According to PBE, AlGaIn2P4 in R3m, No. 160 (under uniaxial strain of -1.2% in the [11-20] direction) has a volume of 23.4 Å³/atom.

According to SevenNet-0 (machine-learned potential), Sr3HfTi2O9 in P4/mmm (at 8 GPa) has a volume of 12.4 Å³/atom.

At the PET-OMat-S (machine-learned potential) level, Ni4O5Zn in Immm, No. 71 (biaxial ε_∥ = -0.75%, (001) plane) shows a volume of 9.5 Å³/atom.

According to PET-OMAD-S (machine-learned potential), cadmium pyroantimonate in Fd-3m, No. 227 (under uniaxial strain of +1% in the [001] direction) has a volume of 12.6 Å³/atom.